First-principles data

We ran DFT-PBEsol on NaBiSSe (R3m) and found that its modulus of rigidity (Hill average) is 23.87 GPa, its E_VRH is 59.80 GPa, its C11 is 84.24 GPa, its C12 is 25.40 GPa and its C13 is 24.35 GPa.

We ran DFT-PBEsol on ordered MgSi0.5Ge0.5Se3 (R3) and found that its modulus of rigidity (Hill average) is 26.71 GPa, its E_VRH is 70.33 GPa, its highest zone-center phonon frequency of the computed cell is 339.1 1/cm, its mixing enthalpy with respect to R-3 MgGeSe3 and R-3 MgSiSe3 is 0.646 meV atom⁻¹, its Poisson's ratio from the Hill-averaged bulk and shear moduli is 0.317 and its longitudinal wave velocity of the polycrystalline aggregate is 4.558 km s⁻¹.

We ran PET-OMAD-S (machine-learned potential) on ordered Ca2SnSe2.5S0.5 (C2) and found that its modulus of rigidity (Hill average) is 29.42 GPa, its E_VRH is 74.17 GPa, its highest zone-center phonon frequency of the computed cell is 219.8 1/cm, its mixing enthalpy with respect to Immm Ca2SnS3 and Immm Ca2SnSe3 is 3.553 meV atom⁻¹, its Poisson's ratio from the Hill-averaged bulk and shear moduli is 0.261 and its longitudinal wave velocity of the polycrystalline aggregate is 4.497 km s⁻¹.

We ran PET-OMAD-S (machine-learned potential) on Ag2CdSiSe3Te (Cm) and found that its modulus of rigidity (Hill average) is 15.11 GPa, its E_VRH is 41.15 GPa, its Poisson's ratio from the Hill-averaged bulk and shear moduli is 0.362, its longitudinal wave velocity of the polycrystalline aggregate is 3.499 km s⁻¹, its isotropic aggregate VS is 1.628 km s⁻¹ and its θD from the mean sound velocity is 183.7 K.